Calculated properties

We ran DFT (PBE) on Ba2HfPbO6 (P4/mmm, no. 123) (-1.2% uniaxial strain along [001]) and found that its CBM effective mass is 0.18 m0.
When sodium antimony disulfide (R-3m, no. 166) is calculated with rev-vdW-DF2, the CBM effective mass is 0.24 m0.
We ran DFT (PBEsol) on SnMgSiGeN4 (Cm, no. 8) and found that its CBM effective mass is 0.58 m0.
We ran DFT (PBEsol) on ZrCoP (F-43m) and found that its CBM effective mass is 2.55 m0.
We ran DFT (r2SCAN) on RbAuSe (Cmcm, no. 63) and found that its CBM effective mass is 0.38 m0.
We ran DFT (r2SCAN) on TiSiC2 (P63mc, no. 186) and found that its CBM effective mass is 0.39 m0.
When Sc2InAlN4 (Cm, no. 8) (at 5 GPa) is calculated with DFT (PBE), the CBM effective mass is 0.53 m0.
We ran DFT (PBE) on NaBiO2 (C2/c) (+0.75% uniaxial strain along [001]) and found that its CBM effective mass is 0.43 m0.
We ran DFT (LDA) on MgZnAl4O8 (F-43m) (at 20 GPa) and found that its CBM effective mass is 0.40 m0.
When CdLaScO4 (I4mm, no. 107) is calculated with SCAN, the CBM effective mass is 0.68 m0.
When sodium lanthanum titanate (I-42m, no. 121) (at 8 GPa) is calculated with DFT (PBEsol) (remark: doubtful), the CBM effective mass is 0.67 m0.
We ran r2SCAN+D3(BJ) on Mg2AsCl (P3m1, no. 156) and found that its CBM effective mass is 0.26 m0.
When Bi2TaSbO8 (Cm, no. 8) (+1.5% biaxial strain in the (010) plane) is calculated with DFT (PBE), the CBM effective mass is 1.02 m0.
When KCaF3 (Pm-3m) is calculated with DFT (PBE), the CBM effective mass is 0.57 m0.
When Na2NbNO6 (R32) is calculated with DFT (PBEsol) (remark: doubtful), the CBM effective mass is 3.09 m0.
We ran DFT (PBEsol) on Ba2HgO3 (C2/c, no. 15) and found that its CBM effective mass is 0.48 m0.
We ran DFT (r2SCAN) on vacancy-ordered double perovskite cesium hexachlorohafnate (remark: doubtful) and found that its CBM effective mass is 2.06 m0.
We ran DFT (r2SCAN) on MgZnSi2O6 (R3, no. 146) and found that its CBM effective mass is 0.40 m0.
When Ba2LaTaO6 (R-3, no. 148) is calculated with DFT (r2SCAN), the CBM effective mass is 0.81 m0.
When MgCd2ZnO4 (P3m1, no. 156) is calculated with DFT (LDA) (remark: doubtful: the gap is so narrow that the bands may be inverted), the CBM effective mass is 0.09 m0.
When a 2D sheet of SnPtS2Se2 (-1.2% biaxial strain in its plane) is calculated with DFT (PBE) (remark: doubtful: the result may have an error that comes from the set-up or the analysis), the CBM effective mass is 0.47 m0.
We ran DFT (r2SCAN) on Ga4P3As (Amm2) (at 1.5 GPa) and found that its CBM effective mass is 0.36 m0.
We ran PBE+D3(BJ) on Se3Cl2 (P21/c, no. 14) (+1.2% uniaxial strain along [100]) (remark: doubtful) and found that its CBM effective mass is 1.01 m0.
We ran rev-vdW-DF2 on Ge2Sb2S5 (P-3m1, no. 164) and found that its CBM effective mass is 0.21 m0.
When cubic RbPbBr3 (Pm-3m) (on the lattice of CsPbBr3) is calculated with DFT (LDA), the CBM effective mass is 0.19 m0.
We ran DFT (r2SCAN) on HfZrTi2S8 (P3m1, no. 156) (remark: doubtful: the gap is so narrow that the bands may be inverted) and found that its CBM effective mass is 0.71 m0.
We ran revPBE on YAl4BN6 (P3m1, no. 156) (remark: doubtful) and found that its CBM effective mass is 0.44 m0.
We ran DFT (PBE) on LaScS3 (Pnma, no. 62) (-0.75% biaxial strain in the (010) plane) and found that its CBM effective mass is 0.56 m0.
We ran DFT (PBE) on YGaO3 (I4/mcm) and found that its CBM effective mass is 0.82 m0.
When B4AlNP4 (R3m, no. 160) is calculated with DFT (PBEsol), the CBM effective mass is 0.39 m0.
We ran revTPSS on Sn2BiNbO6 (Pmm2, no. 25) (remark: doubtful) and found that its CBM effective mass is 0.68 m0.
We ran DFT (PBE) on SnGeSi2O8 (P1, no. 1) (+1% biaxial strain in the (001) plane, other dimensions held) and found that its CBM effective mass is 0.67 m0.